DFT results

Crystal  System  Functional  Remark  V$_{rel}$ (q = +1, E$_F$ = VBM) [Å^3]  Relaxation volume (charge state +1, electron reservoir at the CBM) [Å^3]
cuprite cuprous oxide  nitrogen–nitrogen complex (NO–NO), in its lowest form at each charge  HSE06  the spin is unsure; not checked against measurements  -3.2  0.6